DFT results

r²SCAN+rVV10 run on YNi2(100) deposited on bcc W(100) finished: ideal work of separation (W_sep) = 4.59 J/m2, minimum atom–atom distance between film and substrate = 2.35 Å, work function difference (film minus the substrate) = -0.384 eV
r²SCAN+rVV10 run on BaB2Se6(001) deposited on Mg2Sn(110) finished: ideal work of separation (W_sep) = 0.522 J/m2, minimum atom–atom distance between film and substrate = 2.51 Å, dipole potential step across the interface = 0.831 eV